H2O2* → OOH* + H* on Rh(111) already carrying 3.0 × 10¹⁴ PF3/cm², 1.01 nm² cell; optB88-vdW//rev-vdW-DF2 (remark: the same calculation in rev-vdW-DF2 missed its lab check on clean surfaces' barriers; an adsorbed state may be short-lived; only an estimate, as no saddle converged; further bonds break past the saddle); Ea,rev (from separately adsorbed products): 0.69 eV